First-principles data

When Ag2SnSe2Te (space group Cmc21) is calculated with HISS, the calculated band gap is 1.2 eV.

When a neutral V_Al center in CuCdAlS3 (space group Cm) (36-atom supercell, referenced to the pure elements) is calculated with MACE-MPA-0 (machine-learned potential), the formation energy is 3.5 eV.

When the (11-20) surface of IrCo2Pt (space group R-3m) (5.3 Å film) is calculated with HSE06 hybrid DFT (remark: doubtful: it includes the strain energy of another functional's geometry), the surface energy is 2.1 J/m2.

When a (110) slab of IrPdCuGa (space group F-43m) (thickness t = 8.4 Å) is calculated with r2SCAN meta-GGA, the surface energy is 1.8 J/m2.

We ran HSE06 hybrid DFT on CoAg (space group P-3m1) and found that its calculated band gap is 0.0 eV.

We ran sX-LDA on a (11-20) slab of La4AuAg2Ga (space group R-3m) (thickness t = 7.9 Å) (remark: doubtful: it includes the strain energy of another functional's geometry) and found that its surface energy is 0.9 J/m2.

When a (110) slab of NaBi3O4Br2 (space group Amm2) (thickness t = 3.9 Å) is calculated with N12, the electron affinity is 2.8 eV.

When a Mn_Nb center (8-fold site) in pentaniobium trisilicide (Nb5Si3) (space group P63/mcm) (on 1 of 20 sublattice sites) is calculated with MS-PBEl, the density of states within about 0.4 eV of the Fermi level is 0.700 states/eV per atom, the spin polarisation near the Fermi level is 2.55 %, the net spin moment of the cell is 2.021 μB and the largest spin moment on one atom is 2.615 μB.